{"compound": "K2PtBr6", "space_group": "C2/m", "method": "r2SCAN+rVV10", "electron DOS mass mde [m_0]": 0.80, "effective density of states for electrons at T = 300 K [per cm³]": 1.8e+19, "energy separation between the two lowest conduction bands [eV]": 0.93, "effective mass of holes [m_0]": 2.0, "mdh* [m_0]": 3.4, "VB effective density of states at 300 K [per cm³]": 1.6e+20}
{"compound": "LaInPo2", "space_group": "Amm2", "method": "r2SCAN+rVV10", "electron DOS mass mde [m_0]": 1.1, "effective density of states for electrons at T = 300 K [per cm³]": 2.8e+19, "energy separation between the two lowest conduction bands [eV]": 0.40, "effective mass of holes [m_0]": 0.20, "mdh* [m_0]": 0.47, "VB effective density of states at 300 K [per cm³]": 8.1e+18}
{"compound": "monoclinic Tm5As2O10Cl", "space_group": "C2/m", "method": "r2SCAN meta-GGA", "electron DOS mass mde [m_0]": 1.8, "effective density of states for electrons at T = 300 K [per cm³]": 6.1e+19, "energy separation between the two lowest conduction bands [eV]": 0.52, "effective mass of holes [m_0]": 3.6, "mdh* [m_0]": 7.0, "VB effective density of states at 300 K [per cm³]": 4.7e+20}
{"compound": "tetragonal RbLi2NbS4", "space_group": "I-42m", "method": "r2SCAN+rVV10", "electron DOS mass mde [m_0]": 1.8, "effective density of states for electrons at T = 300 K [per cm³]": 6.1e+19, "energy separation between the two lowest conduction bands [eV]": 0.16, "effective mass of holes [m_0]": 2.0, "mdh* [m_0]": 4.2, "VB effective density of states at 300 K [per cm³]": 2.2e+20}
{"compound": "cubic LiGdPtSn", "space_group": "F-43m", "method": "r2SCAN meta-GGA", "electron DOS mass mde [m_0]": 4.7, "effective density of states for electrons at T = 300 K [per cm³]": 2.5e+20, "gap to the next-higher conduction band in the same spin channel [eV]": 0.54, "effective mass of holes [m_0]": 0.28, "mdh* [m_0]": 1.4, "VB effective density of states at 300 K [per cm³]": 4.2e+19}
{"compound": "orthorhombic BaMgZnV2O8", "space_group": "Iba2", "method": "r2SCAN meta-GGA", "electron DOS mass mde [m_0]": 2.7, "effective density of states for electrons at T = 300 K [per cm³]": 1.1e+20, "energy separation between the two lowest conduction bands [eV]": 0.04, "effective mass of holes [m_0]": 12, "mdh* [m_0]": 14, "VB effective density of states at 300 K [per cm³]": 1.2e+21}
{"compound": "monoclinic C7H20Cl3CoN4O5", "space_group": "Pc", "method": "r2SCAN+rVV10", "electron DOS mass mde [m_0]": 9.0, "effective density of states for electrons at T = 300 K [per cm³]": 6.8e+20, "energy separation between the two lowest conduction bands [eV]": 0.00, "effective mass of holes [m_0]": 9.8, "mdh* [m_0]": 14, "VB effective density of states at 300 K [per cm³]": 1.3e+21}
{"compound": "monoclinic Ba3CeCr2O9", "space_group": "C2", "method": "r2SCAN+U", "electron DOS mass mde [m_0]": 19, "effective density of states for electrons at T = 300 K [per cm³]": 2.1e+21, "gap to the next-higher conduction band in the same spin channel [eV]": 0.00, "effective mass of holes [m_0]": 6.3, "mdh* [m_0]": 10, "VB effective density of states at 300 K [per cm³]": 8.1e+20}
{"compound": "RaSr2OsO6(O2)", "space_group": "P2/m", "method": "r2SCAN meta-GGA", "electron DOS mass mde [m_0]": 1.5, "effective density of states for electrons at T = 300 K [per cm³]": 4.8e+19, "energy separation between the two lowest conduction bands [eV]": 0.30, "effective mass of holes [m_0]": 4.8, "mdh* [m_0]": 7.9, "VB effective density of states at 300 K [per cm³]": 5.6e+20}
{"compound": "monoclinic K2TlGaCl4", "space_group": "P2/m", "method": "r2SCAN+rVV10", "electron DOS mass mde [m_0]": 0.54, "effective density of states for electrons at T = 300 K [per cm³]": 1e+19, "energy separation between the two lowest conduction bands [eV]": 0.49, "effective mass of holes [m_0]": 6.5, "mdh* [m_0]": 13, "VB effective density of states at 300 K [per cm³]": 1.2e+21}
{"compound": "monoclinic Ca3HfZr2N6", "space_group": "C2/m", "method": "r2SCAN meta-GGA", "electron DOS mass mde [m_0]": 0.83, "effective density of states for electrons at T = 300 K [per cm³]": 1.9e+19, "energy separation between the two lowest conduction bands [eV]": 1.03, "effective mass of holes [m_0]": 0.52, "mdh* [m_0]": 0.87, "VB effective density of states at 300 K [per cm³]": 2e+19}
{"compound": "monoclinic Cs2Y2NpSe6", "space_group": "C2/m", "method": "r2SCAN+rVV10", "electron DOS mass mde [m_0]": 7.5, "effective density of states for electrons at T = 300 K [per cm³]": 5.1e+20, "gap to the next-higher conduction band in the same spin channel [eV]": 0.00, "effective mass of holes [m_0]": 5.6, "mdh* [m_0]": 7.9, "VB effective density of states at 300 K [per cm³]": 5.6e+20}
{"compound": "Ge7Si9", "space_group": "P1", "method": "r2SCAN meta-GGA", "electron DOS mass mde [m_0]": 1.0, "effective density of states for electrons at T = 300 K [per cm³]": 2.6e+19, "energy separation between the two lowest conduction bands [eV]": 0.13, "effective mass of holes [m_0]": 0.28, "mdh* [m_0]": 0.77, "VB effective density of states at 300 K [per cm³]": 1.7e+19}
{"compound": "trigonal TlCr3O8", "space_group": "P-3", "method": "r2SCAN+U", "electron DOS mass mde [m_0]": 5.9, "effective density of states for electrons at T = 300 K [per cm³]": 3.6e+20, "gap to the next-higher conduction band in the same spin channel [eV]": 0.00, "opposite-spin CB edge relative to the overall CB minimum [eV]": 0.03, "effective mass of holes [m_0]": 3.8, "mdh* [m_0]": 5.7}
{"compound": "monoclinic GdDyO2(OH)2", "space_group": "Pm", "method": "r2SCAN meta-GGA", "electron DOS mass mde [m_0]": 0.57, "effective density of states for electrons at T = 300 K [per cm³]": 1.1e+19, "gap to the next-higher conduction band in the same spin channel [eV]": 0.45, "effective mass of holes [m_0]": 1.9, "mdh* [m_0]": 2.5, "VB effective density of states at 300 K [per cm³]": 9.9e+19}
{"compound": "triclinic C14H8Br6", "space_group": "P-1", "method": "r2SCAN+rVV10", "electron DOS mass mde [m_0]": 3.1, "effective density of states for electrons at T = 300 K [per cm³]": 1.4e+20, "energy separation between the two lowest conduction bands [eV]": 0.15, "effective mass of holes [m_0]": 7.3, "mdh* [m_0]": 6.3, "VB effective density of states at 300 K [per cm³]": 4e+20}
{"compound": "hexagonal K3Ta3O6(BO3)2", "space_group": "P-62m", "method": "r2SCAN meta-GGA", "electron DOS mass mde [m_0]": 0.65, "effective density of states for electrons at T = 300 K [per cm³]": 1.3e+19, "energy separation between the two lowest conduction bands [eV]": 0.43, "effective mass of holes [m_0]": 5.2, "mdh* [m_0]": 12, "VB effective density of states at 300 K [per cm³]": 9.9e+20}
{"compound": "rhombohedral Cs2CaVBr6", "space_group": "R-3m", "method": "r2SCAN+U+rVV10", "electron DOS mass mde [m_0]": 8.3, "effective density of states for electrons at T = 300 K [per cm³]": 6e+20, "gap to the next-higher conduction band in the same spin channel [eV]": 0.00, "effective mass of holes [m_0]": 20, "mdh* [m_0]": 8.5, "VB effective density of states at 300 K [per cm³]": 6.2e+20}
{"compound": "orthorhombic KSr2NbO5", "space_group": "Immm", "method": "r2SCAN meta-GGA", "electron DOS mass mde [m_0]": 3.2, "effective density of states for electrons at T = 300 K [per cm³]": 1.5e+20, "energy separation between the two lowest conduction bands [eV]": 0.00, "effective mass of holes [m_0]": 3.5, "mdh* [m_0]": 7.5, "VB effective density of states at 300 K [per cm³]": 5.2e+20}
{"compound": "KNa2YBr6", "space_group": "R3", "method": "r2SCAN+rVV10", "electron DOS mass mde [m_0]": 16, "effective density of states for electrons at T = 300 K [per cm³]": 1.7e+21, "energy separation between the two lowest conduction bands [eV]": 0.01, "effective mass of holes [m_0]": 16, "mdh* [m_0]": 22, "VB effective density of states at 300 K [per cm³]": 2.5e+21}
{"compound": "monoclinic EuAsO2Br", "space_group": "P2_1/m", "method": "r2SCAN meta-GGA", "electron DOS mass mde [m_0]": 2.9, "effective density of states for electrons at T = 300 K [per cm³]": 1.2e+20, "gap to the next-higher conduction band in the same spin channel [eV]": 0.36, "opposite-spin CB edge relative to the overall CB minimum [eV]": 0.05, "mdh* [m_0]": 29, "VB effective density of states at 300 K [per cm³]": 3.9e+21}
{"compound": "monoclinic C8H20N6S2", "space_group": "Cc", "method": "r2SCAN+rVV10", "electron DOS mass mde [m_0]": 8.4, "effective density of states for electrons at T = 300 K [per cm³]": 6.1e+20, "energy separation between the two lowest conduction bands [eV]": 0.00, "effective mass of holes [m_0]": 43, "mdh* [m_0]": 19, "VB effective density of states at 300 K [per cm³]": 2.1e+21}
{"compound": "monoclinic CsCoScCl6", "space_group": "C2", "method": "r2SCAN+U+rVV10", "electron DOS mass mde [m_0]": 9.2, "effective density of states for electrons at T = 300 K [per cm³]": 7e+20, "gap to the next-higher conduction band in the same spin channel [eV]": 0.50, "opposite-spin CB edge relative to the overall CB minimum [eV]": 0.62, "effective mass of holes [m_0]": 7.1, "mdh* [m_0]": 5.2}
{"compound": "triclinic MoBr2Cl3", "space_group": "P-1", "method": "r2SCAN+U+rVV10", "electron DOS mass mde [m_0]": 3.1, "effective density of states for electrons at T = 300 K [per cm³]": 1.4e+20, "gap to the next-higher conduction band in the same spin channel [eV]": 0.07, "opposite-spin CB edge relative to the overall CB minimum [eV]": 1.13, "effective mass of holes [m_0]": 3.1, "mdh* [m_0]": 3.2}
{"compound": "tetragonal Ba3MnO5", "space_group": "I4/mcm", "method": "r2SCAN+U", "electron DOS mass mde [m_0]": 33, "effective density of states for electrons at T = 300 K [per cm³]": 4.7e+21, "gap to the next-higher conduction band in the same spin channel [eV]": 0.00, "effective mass of holes [m_0]": 2.8, "mdh* [m_0]": 3.3, "VB effective density of states at 300 K [per cm³]": 1.5e+20}
{"compound": "Na2CaWF8", "space_group": "Pmmm", "method": "r2SCAN+U", "electron DOS mass mde [m_0]": 3.8, "effective density of states for electrons at T = 300 K [per cm³]": 1.9e+20, "gap to the next-higher conduction band in the same spin channel [eV]": 1.42, "opposite-spin CB edge relative to the overall CB minimum [eV]": 0.73, "effective mass of holes [m_0]": 6.8, "mdh* [m_0]": 4.6}
{"compound": "monoclinic RbScGeSe3", "space_group": "P2_1/m", "method": "r2SCAN+rVV10", "electron DOS mass mde [m_0]": 0.87, "effective density of states for electrons at T = 300 K [per cm³]": 2e+19, "energy separation between the two lowest conduction bands [eV]": 0.21, "effective mass of holes [m_0]": 1.1, "mdh* [m_0]": 3.7, "VB effective density of states at 300 K [per cm³]": 1.8e+20}
{"compound": "Na2SeS", "space_group": "P-6m2", "method": "r2SCAN meta-GGA", "electron DOS mass mde [m_0]": 0.48, "effective density of states for electrons at T = 300 K [per cm³]": 8.3e+18, "energy separation between the two lowest conduction bands [eV]": 1.44, "effective mass of holes [m_0]": 2.1, "mdh* [m_0]": 3.9, "VB effective density of states at 300 K [per cm³]": 2e+20}
{"compound": "monoclinic Sm2TbYN4", "space_group": "P2/m", "method": "r2SCAN meta-GGA", "electron DOS mass mde [m_0]": 0.50, "effective density of states for electrons at T = 300 K [per cm³]": 8.9e+18, "energy separation between the two lowest conduction bands [eV]": 0.00, "effective mass of holes [m_0]": 0.49, "mdh* [m_0]": 1.1, "VB effective density of states at 300 K [per cm³]": 2.8e+19}
{"compound": "trigonal Li2CeAgBi2", "space_group": "P-3m1", "method": "r2SCAN meta-GGA", "electron DOS mass mde [m_0]": 1.8, "effective density of states for electrons at T = 300 K [per cm³]": 6.1e+19, "gap to the next-higher conduction band in the same spin channel [eV]": 0.00, "effective mass of holes [m_0]": 0.61, "mdh* [m_0]": 2.8, "VB effective density of states at 300 K [per cm³]": 1.2e+20}
{"compound": "triclinic C26H36CoN2O14", "space_group": "P-1", "method": "r2SCAN+rVV10", "electron DOS mass mde [m_0]": 14, "effective density of states for electrons at T = 300 K [per cm³]": 1.3e+21, "gap to the next-higher conduction band in the same spin channel [eV]": 0.43, "opposite-spin CB edge relative to the overall CB minimum [eV]": 0.44, "mdh* [m_0]": 15, "VB effective density of states at 300 K [per cm³]": 1.5e+21}
{"compound": "trigonal BaHf(PO4)2", "space_group": "P-3", "method": "r2SCAN meta-GGA", "electron DOS mass mde [m_0]": 1.7, "effective density of states for electrons at T = 300 K [per cm³]": 5.8e+19, "energy separation between the two lowest conduction bands [eV]": 0.12, "effective mass of holes [m_0]": 6.0, "mdh* [m_0]": 11, "VB effective density of states at 300 K [per cm³]": 9.7e+20}